First-principles data

IrPt4 (space group R-3m) by r2SCAN → mean ε2 over 800–2500 nm (interband only, no Drude term) 74
Ca2GeZn2 (space group No. 12) by r2SCAN → mean ε2 over 800–2500 nm (interband only, no Drude term) 26
PSnZr3 (space group No. 63) by r2SCAN → mean ε2 over 800–2500 nm (interband only, no Drude term) 32
Au4Ca2Sn3Zn (space group No. 115) by r2SCAN → mean ε2 over 800–2500 nm (interband only, no Drude term) 29
Al6Ba2CuPd (space group No. 166) by r2SCAN → mean ε2 over 800–2500 nm (interband only, no Drude term) 31
NPdTi3 (space group No. 74) by r2SCAN → mean ε2 over 800–2500 nm (interband only, no Drude term) 34
AlI2Pd5 (space group No. 139) by r2SCAN+rVV10 → mean ε2 over 800–2500 nm (interband only, no Drude term) 14
ScSi2Zr2 (space group No. 127) by r2SCAN → mean ε2 over 800–2500 nm (interband only, no Drude term) 30
Tb2OsB6 (space group Pbam) by r2SCAN → mean ε2 over 800–2500 nm (interband only, no Drude term) 12
AgGe2NiSr (space group No. 119) by r2SCAN → mean ε2 over 800–2500 nm (interband only, no Drude term) 15
Nd2MgCu2 (space group P4/mbm) by r2SCAN → mean ε2 over 800–2500 nm (interband only, no Drude term) 44
Ge2LaPtZn (space group No. 129) by r2SCAN → mean ε2 over 800–2500 nm (interband only, no Drude term) 26
PdS2Se4Ta2 (space group No. 12) by r2SCAN+rVV10 → mean ε2 over 800–2500 nm (interband only, no Drude term) 7.6
BaP2Pt2 (space group No. 129) by r2SCAN → mean ε2 over 800–2500 nm (interband only, no Drude term) 12
Ba2Pd6SnAs (space group R-3m) by r2SCAN → mean ε2 over 800–2500 nm (interband only, no Drude term) 23
Al9Ru2Y3 (space group No. 71) by r2SCAN → mean ε2 over 800–2500 nm (interband only, no Drude term) 33